Calculated properties

[r²SCAN] VPt4Si5 [P3m1], +0.8% biaxial strain in the (0001) plane: lattice constant a = 3.964 Å, lattice constant c = 11.96 Å, density = 9.912 g/cm³, mean distance to the nearest neighbour = 2.452 Å, shortest distance from Pt to its first shell of neighbours = 2.406 Å, longest distance from Pt to its first shell of neighbours = 2.819 Å